Calculated properties

Calculations on the initial uptake of bis(ethylcyclopentadienyl)ruthenium after the inhibitor aniline (100 Pa; a layer with a one-molecule gap in each cell wherever it stays) on bare Ru(0001) surface relative to the β-Si3N4(0001) surface with OH and NH densities of 6.0 and 6.0 nm⁻² (precursor supplied at 10 Pa) with transition-state theory on rev-vdW-DF2//r2SCAN+rVV10 (no better than guessing on published processes) (remark: this method missed its lab check on sticking probabilities; first steps on ideal surfaces, not a film's selectivity; the slab has a lower form; this approach missed its lab check on selectivity; uptake on Ru(0001) may be too high) yield a log₁₀ of the uptake-rate ratio of Ru(0001) to hydroxylated Si3N4 at 150 °C of 22.0, a log₁₀ of the uptake-rate ratio of Ru(0001) to hydroxylated Si3N4 at 250 °C of 17.6 and a log₁₀ of the uptake-rate ratio of Ru(0001) to hydroxylated Si3N4 at 350 °C of 14.6.